1. SrPdSn (P-62m, no. 189): r2SCAN electronic DOS in a window of about ±0.4 eV centered on the Fermi energy 0.438 states/eV per atom
2. TiPdGe (P31m, no. 157): LDA electronic DOS in a window of about ±0.4 eV centered on the Fermi energy 0.668 states/eV per atom
3. SrGa6 (P4/mmm): PBEsol electronic DOS in a window of about ±0.4 eV centered on the Fermi energy 0.299 states/eV per atom
4. MoCo3Si5 (I-4m2), Ir substituting for Co (next to 8 Si), 1 in 12: r²SCAN+rVV10 electronic DOS in a window of about ±0.4 eV centered on the Fermi energy 0.264 states/eV per atom